DFT results

| crystal | space group | case | theory | calculated Eg (direct) [eV] | crystal density [g cm⁻³] |
|---|---|---|---|---|---|
| TiWO5 | Amm2 | no spin | hybrid DFT (HSE06) | 1.20 | 5.78 |